Calculated properties

formula	space group	system	functional	remark	result
P21/c Hf0.5Zr0.5O2	-	clamped to the polar phase's (011) plane at -1% biaxial strain, in its own lowest orientation, one quasi-random Hf16Zr16O64 cell	PBEsol	not checked against measurements	calculated energy gap 3.97 eV
zinc-blende InP	F-43m	N on P's site, in its lowest form at each charge	HSE06	-	diagonal component of the isotropic elastic dipole tensor, P11 = P22 = P33 (charge state 0, positive for lattice expansion) -11.1 eV
NbRh	Pmma	-	LAK	not checked against measurements; the lattice has imaginary phonons at 295 K in one or more functionals	ρλ along the a axis at constant λ 12.0 ×10⁻¹⁶ Ω m²; b-axis ρ₀λ figure of merit in the constant-mean-free-path approximation 6.67 ×10⁻¹⁶ Ω m²; ρ₀λ product along c (constant mean free path approximation) 7.63 ×10⁻¹⁶ Ω m²; orientation-averaged ρ₀λ figure of merit in the constant-mean-free-path approximation 8.23 ×10⁻¹⁶ Ω m²
amorphous Si28B6P4O75 (BPSG, 3 B : 2 P : 14 Si)	-	reaction Si-O + H2O → Si-OH + H-O of one molecule with one Si-O bond, at one 1.62 Å bond picked for a low transition state, with the attacked Si bonded to 4 O, and the leaving O to 2 Si at an angle of 144° to the bond	transition-state theory on r2SCAN+rVV10	not checked against measurements; the glass is a bond-switching model; may be several orders of magnitude too high; no tunnelling or back reaction	lg k at 25 °C (rate constant k in s⁻¹, reactant molecule already beside the bond) -2.1; log10 of the number of reactions per bond per second at 25 °C when equilibrated with the gas at 1 bar -2.2
TiN (100), bare	-	reaction toluidine → C7H8N* + H* (by C-H scission, with the H going to the surface's N; toluidine = p-toluidine), 1.16 nm² cell	r2SCAN+rVV10	this method missed its lab check on barriers	activation energy Ea referenced to the adsorbed state 1.32 eV; TS energy relative to separated reactants -0.20 eV
low-density amorphous InGaZnO4 (4.75 g/cm³)	-	O atom (bonded to 2 In and 1 Ga at 1.85 to 2.16 Å), defect-free, quenched sample 7	r2SCAN	such values missed their lab check; a learned potential made the glass	C_Q (e²qQ/h) of ¹⁷O 5.29 MHz; quadrupole asymmetry parameter η 0.32
CHOH(ads) → CH(ads) + OH(ads) on Rh(211)	-	-	RPBE//rev-vdW-DF2	-	transition-state energy relative to the adsorbed reactant 1.27 eV
pristine Ru(0001)	-	reaction HfCp(NMe2)3 → C11H22HfN3* + H* (by C-H scission; HfCp(NMe2)3 = (cyclopentadienyl)tris(dimethylamido)hafnium) at a full inhibitor layer of pivalic acid (bound by tBuCOOH → C5H9O2* + ½ H2; 3.8 per nm²), less one molecule per cell,, 1.57 nm² cell, gas at 10 Pa	transition-state theory on rev-vdW-DF2//r2SCAN+rVV10	not checked against measurements; an unconfirmed saddle; assumes that the H is carried off; the inhibitors move aside, over an unknown barrier; with estimated vibrations	log10(net TOF / s⁻¹) at 150 °C, without competing reactions -12.6; log10(net TOF / s⁻¹) at 250 °C, without competing reactions -11.5; log10(net TOF / s⁻¹) at 350 °C, without competing reactions -10.8